Computed values

Crystal & Space group & Functional & Total magnetic moment per atom [μB per atom] \\
\hline
Bi2NbBr2 & I4/mmm & PBE & 0.00 \\
SrPb3 & R-3m & r2SCAN & 0.00 \\
CuPd2Cl6 & C2/m & r2SCAN+rVV10 & 0.00 \\
TlSn2F5 & P3 & r2SCAN & 0.00 \\
KB5O7(OH)2 & P21/c & r2SCAN+rVV10 & 0.00 \\
MnCo2B3 & Cmcm & r2SCAN & 0.44 \\
ScNiAl2 & Cmcm & PBE & 0.00 \\
LiTi2Tc & P4/mmm & r2SCAN & 0.27 \\
SrTi2SnO6 & R3m & r2SCAN & 0.00 \\
PN3S2Cl4 & P21/m & r2SCAN+D4 & 0.00 \\
KV2H5 & C2/m & r2SCAN & 0.00 \\
PbMgO3 & R3c & HSE06 & 0.00 \\
NaPb2FeO6 & Pm & r2SCAN+U & 0.00 \\
Rb2SnO3 & Cmcm & r2SCANh & 0.00 \\
La2O2(CN2) & C2/m & r2SCAN & 0.00 \\
Au2HgP2 & Cmcm & r2SCAN & 0.00 \\
Tl4CaO3 & R3m & r2SCAN+rVV10 & 0.00 \\
Ba3Lu2O5Cl2 & I4/mmm & HSE06+D3 & 0.00 \\
K2InH2(BH4) & P-1 & r2SCANh & 0.00 \\
Li8PbO6 & R-3 & PBE & 0.00 \\
U3BC3 & P4/nmm & r2SCAN & 0.06 \\
La2PdSe4 & Pna21 & r2SCAN+rVV10 & 0.00 \\
CsAg2NbO4 & I-42m & HSE06 & 0.00 \\
Hf5Si3B & P63/mcm & r2SCAN & 0.00 \\